Simulation summary

Compound & System & Theory & Remark & Log10 of the net rate per site in s⁻¹, ignoring competing reactions (150 °C) & Log10 of the net rate per site in s⁻¹, ignoring competing reactions (250 °C) & Log10 of the net rate per site in s⁻¹, ignoring competing reactions (350 °C) \\
\hline
amorphous SiO2 with 4.1 OH per nm² & reaction O-H* + SiH(NMe2)3 → O-SiH(NMe2)2* + HNMe2 (SiH(NMe2)3 = tris(dimethylamino)silane) at a full inhibitor layer of (dimethylamino)trimethylsilane (bound by SiMe3(NMe2) + H* → SiC3H9* + C2H7N; 2.8 per nm²), 1.45 nm² cell, gas at 10 Pa & transition-state theory on ωB97M-V//r2SCAN+rVV10 & not checked against measurements; a higher saddle may lie on the way; an unconfirmed saddle; one patch of a glass that a learned potential made; the by-product is still bonded; the slab has a lower form; with estimated vibrations & -20.1 & -16.9 & -14.7 \\